DFT results

Q: What does DFT-r2SCAN give for an O atom (neighbours Ga at 1.83 Å (which has 3 O), In at 2.12 Å (5 O), In at 2.14 Å (6 O); 2.92 Å from the defect) at an O vacancy holding one H (charge 0; as H on metal; the missing O was bonded to 2 Ga and 1 Zn; nearest metals Zn at 1.7 Å, Ga at 1.7 Å, Ga at 2.7 Å, Ga at 3.6 Å and In at 3.8 Å) in low-density a-InGaZnO4 (ρ = 4.75 g/cm³) (remark: not checked against measurements; a learned potential made the glass; it may ionize in a larger cell; this form is never the stable one in HSE06)?
A: The ¹⁷O Fermi contact term is -63.4 MHz, the smallest-magnitude principal value of the ¹⁷O hyperfine tensor is -55.3 MHz, the intermediate-magnitude principal value of the ¹⁷O hyperfine tensor is -55.7 MHz and the principal ¹⁷O hyperfine coupling constant of largest magnitude is -79.3 MHz.